Simulation summary

Within r2SCAN meta-GGA, Al_Ga at the Ga core of the 30° Shockley partial dislocation in cubic GaAs (gallium arsenide) in F-43m (Burgers vector 1/6⟨112⟩, line along ⟨110⟩, glide plane (111), core structure: glide set, with its core atoms paired along the line, one defect per 16.0 Å of line) is found to have a d_NN(Al) at the dislocation core, q = 0 of 2.45 Å, a Löwdin charge on Al at the dislocation core in charge state 0 of 0.38 e, a distance of the lowest-energy site from the dislocation core centre, charge state 0 of 3.3 Å and an excess Voronoi volume, in the undecorated dislocation core, of the lowest-energy site for defect charge 0 of 1.4 %.